Formula  Case  Theory  Result
adsorbed Cl atom on δ-phase Ni2Si(100) (setting b < a < c) with Ni termination and a precoverage of 2.9 PF3 per nm²  A = 1.05 nm²  rev-vdW-DF2  shortest Cl–Ni bond length between adsorbate and surface 2.26 Å
Cl2 adsorbed on bare Ni(111)  coverage 1.20 per nm², reacted: split into 2 × Cl (on Ni), 1 Cl-Cl bond opened  RPBE  shortest bond from adsorbate Cl to surface Ni 2.30 Å